- Ca2ZnP2 (Cmc2_1, #36): r2SCAN+rVV10 bulk elastic modulus 60 GPa
- Cs4LaSc3P8S28 (C2, #5): HSEsol theoretical energy gap including spin-orbit interaction 3.15 eV, crystal density 2.75 g/cm³, energy relative to competing phases 17 meV atom⁻¹
- wurtzite-stannite CZSiS: HSE06 theoretical minimum direct energy gap 2.72 eV; vs experiment: smallest direct gap 3.48 eV (wurtz-stannite, single crystal, E parallel to c, extrapolated to 0 K, piezoreflectance)
- Pd4Se(102) surface (P-42_1c, #114): r²SCAN r2SCAN E_ads(H2O, molecular) -0.63 eV